First-principles data

DFT-PBEsol run on copper zinc oxide Cu3ZnO4 [No. 25] finished: mean atomic volume = 11 Å³/atom
DFT (LDA) run on intermetallic RuNi3CuAl5 [No. 99] finished: computed band gap Eg = 0.0 eV
GFN1-xTB (tight binding) run on TaSi4C5 [R3m] finished: bulk modulus B0 = 184 GPa
DFT-PBE run on CuI, sheet, -1.5% uniaxial strain in its plane, at right angles to a shortest lattice vector finished: elastic strain energy = 0.861 meV/atom, uniaxial stress as force per unit width (positive for tension) = -0.477 N/m
rev-vdW-DF2 run on Ga5BAs6 [No. 156] finished: mean atomic volume = 22 Å³/atom
DFT-PBE run on sodium bismuth tin oxide NaBiSn2O6 [No. 99], keeping the NaBiTi2O6 lattice finished: computed band gap Eg = 1.9 eV
DFT-r2SCAN run on B1 HfC finished: mean atomic volume = 12 Å³/atom
DFT-PBEsol run on scandium aluminum oxide ScAlO3 [No. 12] finished: density = 3.551 g cm⁻³, avg. NN distance rNN = 1.829 Å, a-axis lattice constant = 12.60 Å, unit-cell edge length b = 3.116 Å, lattice constant c = 5.839 Å, lattice parameter β (conventional cell) = 101.8 degrees [measured: ScAlO3 (perovskite, Pnma): density 4.28 g/cm³]
DFT-HSE06 run on Hf2S3Se, sheet finished: electron affinity χ = 4.9 eV
revTPSS run on BaPbAsI [Pmm2] (remark: doubtful: the gap is so narrow that the bands may be inverted) finished: conduction-band effective mass = 0.62 m_e
DFT-r2SCAN run on yttrium scandium nitride YSc4N5 [No. 12], (001)-plane biaxial strain: +1% finished: mean atomic volume = 12 Å³/atom
DFT (LDA) run on cadmium palladium oxide CdPdO2 [No. 123] finished: mean atomic volume = 12 Å³/atom
DFT-PBE run on hafnium vanadium nitride HfVN2 [No. 51], Pmm2 ordering, 67% unlike pairs finished: magnetization M = 0.2 μB per atom
DFT (LDA) run on SnSiO4 [P2], +1% biaxial strain in the (001) plane finished: computed Eg^dir = 2.606 eV
DFT-PBE run on lanthanum tantalum oxide LaTaO4 [No. 115] (remark: doubtful: it includes the strain energy of another functional's geometry) finished: ΔEf = -2.9 eV/atom
rigid-ion Morse (force field) run on Zn2SnGeO6 [R3], -1.2% biaxial strain in the (0001) plane finished: mean atomic volume = 10 Å³/atom